1. Mo2SeTe3 (space group P21/m), neutral Te vacancy (site 3 of 3), 24-atom cell: vdW-DF2 N(E) within ~0.4 eV of E$_{F}$ 0.408 states/eV per atom